DFT results

crystal	symmetry	functional	result
In8GaSn2	Immm	r²SCAN	Drude plasma frequency 6.42 eV; square root of the mean-square Fermi velocity 10.1 ×10⁵ m/s; resistivity–mean free path product (ρλ) 12.9 ×10⁻¹⁶ Ω m²; minimum plasma frequency 6.29 eV; largest intraband plasma frequency 6.54 eV; best-axis ρλ 12.6 ×10⁻¹⁶ Ω m²
SrLa3Pd8	R3m	r²SCAN	interband part of Im ε(ω) at a photon energy of 0.5 eV 31; interband part of Im ε(ω) at a photon energy of 0.75 eV 38; interband part of Im ε(ω) at a photon energy of 1 eV 50; interband part of Im ε(ω) at a photon energy of 1.25 eV 34; interband part of Im ε(ω) at a photon energy of 1.5 eV 22; interband part of Im ε(ω) at a photon energy of 2 eV 20